At the Boltzmann equation in r2SCAN level, CdGa4SSb4 (R3m, #160) shows a fraction of the phonon thermal conductivity carried by interband tunneling at 300 K (r2SCAN BTE) of 0.69 %, a r2SCAN Boltzmann-transport lattice thermal conductivity anisotropy (highest/lowest direction) at 300 K of 1.52, a lowest principal lattice thermal conductivity at 300 K from the phonon Boltzmann equation with r2SCAN force constants of 9.08 W m-1 K-1, a mean fractional phonon linewidth at T = 300 K from r²SCAN Boltzmann transport calculations of 0.79 % and a BTE-calculated mean phonon thermal conductivity κ_ph at 300 K using the r²SCAN functional of 12.22 W m-1 K-1. At the Boltzmann equation in r2SCAN+U level, CaCuO2 (P4/mmm, #123) (remark: without scattering by spins) shows a ratio of κ_ph along the most conductive direction to that along the least conductive (300 K, Boltzmann equation, r²SCAN+U) of 1.48, a lattice thermal conductivity along the least conductive direction at 300 K (BTE, r2SCAN+U) of 7.61 W m-1 K-1, an orientation-averaged phonon thermal conductivity at T = 300 K from r²SCAN+U Boltzmann transport calculations of 10.06 W m-1 K-1 and an average lattice thermal conductivity at 300 K for a grain size of 50 nm (r2SCAN+U) of 7.4 W m-1 K-1. According to r2SCAN, Mn12Ru17 (I-43m, #217) has a maximum local magnetic moment of 3.10 μ_B, a μ_0M of 0.00 T, a spin polarization ratio at the Fermi energy (absolute value) of 0.00 % and an energy of the lowest non-ferromagnetic order relative to the ferromagnetic state of -360 meV per magnetic atom. At the r2SCAN level, B2Co9Si4 (I-42m, #121) shows a net magnetization of 0.42 μB/atom. At the r2SCAN level, BaOSeZn (Cmcm, #63) (temperature: 300) shows a c-axis lattice thermal conductivity at 300 K from the Boltzmann transport equation with r2SCAN of 2.99 W m-1 K-1 and a κ_L(isotopically pure)/κ_L(natural) − 1 (r2SCAN, 300 K) of 0.8 %. According to r2SCAN+rVV10, with independent particles, AgBiTe2 (R-3m) has a k_film(248 nm) of 1.64 and a n_film(248 nm) of 0.51. At the r2SCAN level, the (112) face of Ce7La4O20 (P-1, #2) shows an E_surf of 0.80 J/m². According to HSE06, As3Ge2Mg2P (C2, #5) has a N_v*K* (electrons, HSE06) of 0.9, an effective mass m* of electrons along the axis of smallest mass from the HSE06 hybrid functional of 0.15 mₑ, a maximum eigenvalue of the electron effective mass tensor at the HSE06 level of 0.16 mₑ, a smallest HSE06 direct gap between the first and second conduction bands near the band edge of 0.06 eV, an assured N_v*K* for electrons (HSE06) of 0.9 and an assured electron density-of-states effective mass (HSE06) of 0.14 mₑ.